First-principles data

Compound  Symmetry  System  Theory  Remark  Result
bare, unpassivated (101) surface of the anatase polymorph of TiO2  -  Hf atom (bonded to 4 I, and to 2 O of the surface) of intact adsorbed HfI4, surface coverage 0.86 nm⁻²  PBEsol ΔSCF on r²SCAN+rVV10 geometries  not checked against measurements; less sure for a transition metal in a compound  core-level Hf 4f7/2 binding-energy shift (relative to Hf bonded to 4 I in gaseous HfI4) -1.27 eV
an O vacancy with added H and OH near the interface of SiO2 on Si0.75Ge0.25(001) strained to Si  -  0.3 Å into the Si0.75Ge0.25 from interface 1  r2SCAN  one site in one model; this method missed its lab check  Si-H bond length (charge state 0) 1.511 Å; harmonic Si-H stretch wavenumber (charge state 0) 2013 cm-1; anharmonic Si-H stretch wavenumber (charge state 0) 1930 cm-1; harmonic Si-D stretch wavenumber (charge state 0) 1448 cm-1; anharmonic Si-D stretch wavenumber (charge state 0) 1405 cm-1
hydroxylated α-Al2O3(0001), with 15.3 bridging OH per nm²  -  N atom (in a molecule with no bond to the surface; bonded to 2 C and Si; accepting an H bond from O) of intact adsorbed SiMe3(NMe2), coverage 0.73 per nm²  r²SCAN+rVV10  -  bond length N-C 1.46 Å; bond length N-Si 1.76 Å; hydrogen-bond length from H to its acceptor (accepted from O) 2.03 Å; height above the adsorbate-free surface's top heavy atom 2.9 Å
4H-SiC  P63mc  titanium atom occupying a silicon lattice site complexed with a scandium atom occupying a silicon lattice site (TiSi–ScSi), 4H polytype, charge 0, spin 1/2, on the quasi-cubic site of Si and the quasi-cubic site of Si, about C1 symmetry, nucleus: Si with 4 C at 1.86 to 1.88 Å, 1.86 Å from the atom with the most spin, mean of 2 alike  DD-PBE0 on HSE06 geometries  -  net spin on the atom (in its Voronoi cell) 0.004 electrons
F-43m phase of ZnTe with I-for-Te substitution at 6.25% of the Te positions (doping level 1.1×10²¹ cm⁻³)  -  ordered doping with neutral centers, lattice parameters constrained to undoped r2SCAN+rVV10 values, excluding spin-orbit coupling  TASK on r²SCAN geometries  not checked against measurements  number of free electrons per dopant 1
non-crystalline In-Zn oxide of metal composition In:Zn = 1:5  -  In atom (bonded to 5 O; 3.81 Å from the defect) at an O vacancy with one H 2.2 Å away (charge -1; as H on metal; the missing O was bonded to 4 Zn; the metals nearest to the vacant site are Zn at 1.6 Å, Zn at 1.6 Å, Zn at 1.9 Å, Zn at 2.3 Å and Zn at 3.4 Å)  r2SCAN  such values missed their lab check, which had only other elements; a learned potential made the glass; it may ionize in a larger cell; metals trap two of the electrons, and in HSE06 such forms are almost never as stable as charge +1  quadrupole coupling C_Q of ¹¹⁵In 248 MHz; field-gradient asymmetry η 0.42
RuSi  Pm-3m  Re migration by the interstitial mechanism  optB86b-vdW on r²SCAN geometries  not checked against measurements  migration barrier (in all three dimensions) 1.19 eV; solution energy at the highest saddle (against bulk Re) 8.53 eV; energy of the true interstitial above the lowest form, where it takes a host atom's site 0.78 eV; migration barrier as a true interstitial, never resting on a host atom's site 0.41 eV
low quartz (SiO2)  -  lithium at an interstitial site complexed with a zirconium atom occupying a silicon lattice site (Li_{i}–Zr_{Si}), charge 0, spin 1/2, about C2 symmetry, nucleus: Zr with 4 O at 1.95 to 2.08 Å, part of the defect and with the most spin  DD-PBE0 on HSE06 geometries  not checked against measurements  quadrupole coupling eQVzz/h of ⁹¹Zr -59.7 MHz
outward F diffusion at the Al-terminated (110) surface of γ-TiAl  -  indices of the four-atom cell, the most weakly bound atom of an adsorbed layer of 10.2 F atoms/nm² (7 per cell), with the others left on the surface, from its most stable site 2.15 to 5 Å deep to that up to 2.15 Å deep  r²SCAN+rVV10 on rescaled rev-vdW-DF2 geometries  not checked against measurements; the slab may have a lower magnetic state; a whole plane shifted sideways, so it may depend on the slab's size; not the effective barrier, as the route passes a lower minimum that would trap the atom  energy of the saddle point relative to the starting site (without zero-point energy) 0.42 eV
porous organosilicate glass (SiCOH) with two methyl groups to three Si (modelled as Si27C18O45H54)  -  reaction Si-CH3 + H2S → Si-SH + CH4 of one molecule with one Si-CH3 bond, at one 1.84 Å bond picked as typical, with the attacked Si bonded to 3 O and 1 C, and the leaving C to 3 H and 1 Si at angles of 110°, 111° and 111° to the bond  r²SCAN+rVV10  this method missed its lab check on reaction energies; the glass is a bond-switching model  free energy of reaction (each gas at 1 bar, with the by-product removed to the gas, 25 °C) -0.53 eV; free energy of reaction (each gas at 1 bar, with the by-product removed to the gas, 400 °C) -0.48 eV; free energy of reaction (each gas at 1 bar, with the by-product removed to the gas, 900 °C) -0.40 eV
orthorhombic (Pca2_1) HfO2(001) ferroelectric capacitor with Cr(110) electrodes at zero bias  -  8 cation planes thick, bcc Cr strained to fit the film, abrupt single-domain model, polarization counted from cubic fluorite, at the interface that the polarization points toward  r²SCAN+rVV10  not checked against measurements; the electrode is strained by up to 5.4%  distance from the film's outermost cations to the electrode's first plane 2.39 Å; buckling of the electrode's first plane 0.33 Å; Bader charge of the nearer half of the electrode 1.00 e/nm²; mean Bader charge of the film's outermost O -1.31 e; greatest height of the film's O beyond its outermost cations 0.91 Å
IrSi  Pnma  Y on Ir's site  optB86b-vdW on r²SCAN geometries  not checked against measurements  solution energy (against bulk Y and bulk Ir) 0.76 eV
single Ti atom adsorbed at the B step edge (triangular microfacet) of Cu(111)  -  -  transition-state theory on RPBE with r²SCAN+rVV10's prefactor  the same calculation in r2SCAN+rVV10 missed its lab check on barriers; only a scale, as the barrier is under 3 kT  rate per path of hopping on the terrace (25 °C) 7.2e+11 s⁻¹; rate per path of hopping on the terrace (100 °C) 8.6e+11 s⁻¹; rate per path of hopping on the terrace (250 °C) 1.1e+12 s⁻¹; rate per path of hopping on the terrace (400 °C) 1.2e+12 s⁻¹
yttrium aluminum garnet (Y3Al5O12)  -  cobalt atom occupying an yttrium lattice site (CoY)  r²SCAN with HSE06 band edges  this method missed its lab check on levels  zero phonon line (electron capture at charge 0) 4.03 eV; relaxation energy (electron capture at charge 0) 0.91 eV; mean phonon energy (electron capture at charge 0) 71 meV; lower bound on the Huang Rhys factor (electron capture at charge 0) 12.8; classical barrier to nonradiative capture (electron capture at charge 0) 2.69 eV; emission width at 300 K (electron capture at charge 0) 0.64 eV
free-standing (211) slab of antipolar orthorhombic (Pbca) HfO2 with 5 cation layers  -  indexing cell: 10.0 × 5.2 × 5.0 Å, surface substitution: O → 2 F, count on each face: 4 per 89 Å² cell  one-shot HSE06 on r²SCAN+rVV10 orbitals and geometries  this method missed its lab check; the k-mesh can miss a band edge  ionisation energy (from the bulk band edge, mean of both faces) 9.12 eV
AlN  P63mc  struck Al lattice atom, wurtzite, knock-on atom bonded to 4 N, 192-atom cell, 0 K, recoil along [-0.52 1 -0.48 0.13] (41° from a bond direction), path passing 0.4 Å from the Al atom 3.1 Å ahead, one 61.6 eV trajectory  PBEsol on r²SCAN geometries  not checked against measurements  energy stored in the relaxed damage 11.12 eV
aqueous cleavage of the Ge-Ge bond of GeH3-GeH3 (a cluster model of germanium) by water (helped by NH3)  -  extra explicit H2O: 3, etchant: 1 mol/L, pathway: direct, no adduct  LC-ωPBE-D3(BJ)/SMD//B3LYP-D4  this method missed its lab check; ωB97M-V's barriers for Ge and SiGe are far above those from measured etch rates  Gibbs energy barrier at 25 °C (largest rise from the reactants or any minimum reached first) 140.5 kJ/mol; log10 of the Eyring rate per bond in s⁻¹ (25 °C, 1 mol/L of etchant) -11.8
Re diffusion along the Σ11 (113)[1-10] symmetric tilt grain boundary in fcc Rh  -  -  RPBE  the same calculation in r2SCAN missed its lab check  activation energy including any defect formation (along [1-10]) 2.64 eV; activation energy including any defect formation (along [33-2]) 3.65 eV
CuAl2  I4/mcm  C16 structure, in shear on (110) along [001], other stresses relaxed  r2SCAN  -  distance between the Al-Al neighbours that the load stretches most (at 17.5% shear strain) 2.969 Å; distance between the Al-Al neighbours that the load stretches most (at 21% shear strain) 3.030 Å; distance between the Al-Al neighbours that the load stretches most (at 22.8% shear strain) 3.064 Å
bare Mo(110) surface  -  band of the bend of CH bonded to two C and two Mo (mixed with the C-C stretch of CH bonded to two C and two Mo; the 3rd highest in wavenumber of 7 such; 2 modes per cell) at the reacting site before the step C5H5* → C5H4* + H* (earlier: Cp is adsorbed alone), cell covering 1.1 square nanometres  rev-vdW-DF2  such values missed their lab check in r2SCAN+rVV10  harmonic wavenumber (intensity-weighted mean) 1196 cm-1
bare Pt(111)  -  surface Pt atom (bonded to 9 Pt, and to Cl of the adsorbate; level with the adsorbate-free surface's top heavy atom; one of 3 alike) beside reacted HCl (split into Cl (on Pt) and H (on Pt)), coverage 0.94 per nm²  r²SCAN ΔSCF on r²SCAN+rVV10 geometries  other products may be lower  core-level Pt 4f7/2 binding energy (from the Fermi level, calibrated to one measured line) 70.98 eV; core-level Pt 4f7/2 binding-energy shift (relative to the substrate's own line) -0.08 eV; initial-state part of the Pt 4f7/2 shift (relative to the substrate's own line) -0.21 eV; final-state (screening) part of the Pt 4f7/2 shift (relative to the substrate's own line) 0.13 eV
hydroxylated (0001) surface of wurtzite-type ZnO, bearing 5.6 bridging OH groups per square nanometre  -  reaction O-SnBr3* + H2O → O-SnBr2(OH)* + HBr (co-reactant's ligand exchange; following O-H* + SnBr4 → O-SnBr3* + HBr; the grafted Sn is bonded to one O and one OH of the surface), cell cross-section 1.08 nm² parallel to the surface  r²SCAN+rVV10  other bonds change too; the polar slab has an unscreened field; the reference surface relaxed to a lower form; the saddle covers only part of the step; the saddle may be that of another motion  Bader charge of the reacting Zn atom at the transition state 1.25 e; Bader charge of the reacting Sn atom at the transition state 2.11 e; Bader charge of the reacting Br atom at the transition state -0.62 e; Bader charge of the reacting O atom at the transition state -1.21 e; Bader charge of the reacting H atom at the transition state 0.56 e
bimolecular gas-phase abstraction step O + Nb(CH3)3Cl2 → Nb(CH2)(CH3)2Cl2 + OH  -  -  PBE0-D3(BJ)//ωB97X-D3(BJ)  the same calculation in ωB97M-V missed its lab check on transition metals' reaction enthalpies; a species has a lower, rearranged form  reaction enthalpy at 298 K -31.8 kJ/mol
non-crystalline In-Zn oxide of metal composition In:Zn = 1:1  -  O atom (bonded to 3 In and 1 Zn; to 3 In without the defect; 3.61 Å from the defect) at interstitial H (charge -1; as a hydroxyl; nearest metals Zn at 2.6 Å, Zn at 2.6 Å, In at 2.7 Å, In at 2.7 Å and Zn at 3.0 Å)  r2SCAN  such values missed their lab check; a learned potential made the glass; it may ionize in a larger cell; metals trap two of the electrons, and in HSE06 such forms are almost never as stable as charge +1; includes a lasting rearrangement of the glass  quadrupole coupling C_Q of ¹⁷O 5.22 MHz; field-gradient asymmetry η 0.68
non-crystalline Ga-Zn oxide of metal composition Ga:Zn = 1:2  -  Zn atom (with a share of the trapped electrons; neighbours O at 1.92, 2.02 and 2.26 Å; nearest metal Ga at 2.38 Å; 4.93 Å from the defect) at an O vacancy holding one H (charge -1; as H on metal; the missing O was bonded to 1 Ga and 2 Zn; nearest metals Zn at 1.3 Å, Zn at 2.0 Å, Ga at 2.7 Å, Ga at 3.2 Å and Ga at 3.4 Å)  r2SCAN  a learned potential made the glass; metals trap two of the electrons, and in HSE06 such forms are almost never as stable as charge +1  gain of s electrons in the atom's sphere (relative to the same atom without the defect) 0.11
non-crystalline In-Ga oxide of metal composition In:Ga = 1:2  -  Ga atom (bonded to 5 O; to 4 O without the defect; 3.21 Å from the defect) at an O vacancy (charge 0; the missing O was bonded to 3 Ga; nearest metals Ga at 1.5 Å, Ga at 1.5 Å, Ga at 2.4 Å, Ga at 3.0 Å and Ga at 3.0 Å)  r2SCAN  not checked against measurements; a learned potential made the glass; with the core hole its sign may differ  initial-state Ga 1s binding-energy shift (relative to its element's mean in the defect-free film) -0.69 eV; initial-state Ga 1s binding-energy shift (relative to the same atom without the defect) -0.34 eV
NbB2  P6/mmm  Fe migration by the vacancy mechanism, on Nb's site, paired with a vacancy of Nb  PBEsol on r²SCAN geometries  the same calculation in r2SCAN missed its lab check; an upper bound  activation energy of diffusion at a fixed vacancy concentration 4.83 eV
CoSi  P213  Br trapped at a vacancy of Co  PBEsol on rescaled r²SCAN geometries  not checked against measurements; the small cell strains the interstitial, raising its energy  log10 of the vacancies per host atom needed to trap half of the Br (100 °C) -58.6; log10 of the vacancies per host atom needed to trap half of the Br (400 °C) -32.6; log10 of the vacancies per host atom needed to trap half of the Br (800 °C) -20.6
gas-phase dissociative ionization e⁻ + W(CO)4(NMe3) → W(CO)3(NMe3) + CO⁺ + 2 e⁻  -  -  B2GP-PLYP-D3(BJ)//ωB97X-D3(BJ)  not checked against measurements  thermochemical threshold energy at 0 K 15.91 eV
cubic Y2O3  -  hydrogen at an interstitial site complexed with hydrogen at an interstitial site (H_{i}–H_{i}), q = +1, S = 1/2, approximately C1 symmetry  r²SCAN on HSE06 geometries  this charge is never the stable one  net spin on all the H atoms 0.56 electrons; net spin on all the O atoms 0.44 electrons; net spin on all the Y atoms 0.00 electrons
F-terminated Ge(100)-(2×1) (one F per dimer atom)  -  etch step (*Ge)GeF3 + F2(g) → *GeF + GeF4(g) (F2 breaking the last Ge-Ge back bond; once the site has reacted with 2 F2), computational cell spanning 1.28 nm² in the surface plane  HSE06-D3(BJ)//r²SCAN+rVV10  not checked against measurements; may include the relief of strain in an etched pit  reaction energy (from the separated reactants to the separated products) -5.25 eV
2H-WS2  P63/mmc  tantalum atom occupying a tungsten lattice site complexed with a nitrogen atom occupying a sulfur lattice site (TaW–NS), 2H polytype, at the measured lattice, charge 0, atom: W with 1 N at 2.00 Å and 5 S at 2.40 to 2.43 Å, 2.0 Å from the defect  PBEsol ΔSCF on r²SCAN geometries  such values missed their lab check, which had only other elements  core-level W 4f binding-energy shift (relative to the perfect crystal) -0.16 eV